Simulation summary

Crystal; Symmetry; Case; Functional; Result
Zr5Rh2In4(210); #55; -; DFT (r2SCAN); specific surface energy 1.61 J m⁻²
Zn2GeSe4; I-42m; -; HSE06+D3; "theoretical smallest valence-to-conduction band separation at the same k-point 2.64 eV; theoretical band gap with SOC 2.49 eV; mass density 5.26 g/cc; formation energy with respect to competing phases 5 meV atom⁻¹"
LaMnC; P42/nnm; -; r2SCAN+rVV10; theoretical band-gap energy 0.00 eV
Cs8Mg4MoO4(SeO4)7·24H2O; P1; -; hybrid DFT (HSE06); theoretical band gap with SOC 6.23 eV
GdTl; P4/mmm; (101) surface; DFT (r2SCAN); specific surface energy 0.86 J m⁻²
Sc2MgO; #194; -; r2SCAN+rVV10; "weighted surface energy of the Wulff shape 1.26 J m⁻²; percentage area of the main crystallographic form in the equilibrium habit 55 %; flatness of the equilibrium crystal shape 1; Wulff shape elongation 1.09; sphericity of the Wulff shape 0.96; formation energy at a particle size of 5 nm -1.425 eV/atom"
Th2Mo2C3(31-1); #12; -; RPA, on RPBE's structures; RPA adsorption energy of CO -1.59 eV
Ti2Mn3Si; P63/mmc; (20-23) surface; DFT (r2SCAN); specific surface energy 2.32 J m⁻²
YPdAg; #63; -; DFT (r2SCAN); "mass density 8.21 g/cc; formation energy with respect to competing phases -3 meV atom⁻¹; E_coh per atom 4.34 eV/atom; DOS at E_F 0.49 per eV per atom"
PtGaSn; #216; -; r2SCAN+rVV10; ΔE_f -0.54 eV/atom
CsHgScTe3; #63; -; the study of doping limits (r2SCAN+rVV10, against HSE06's band edges); "n-type doping limit below the CBM 0.65 eV; lowest Fermi level attainable by p-type doping, referenced to the VBM -0.34 eV"
dolomite-type SrSn(BO3)2; R-3; -; G₀W₀@r2SCAN (with r2SCAN's spin-orbit coupling added); "theoretical lowest direct G₀W₀ quasiparticle gap including SOC 7.45 eV; smallest vertical gap minus band gap by single-shot GW including spin-orbit effects 0.52 eV"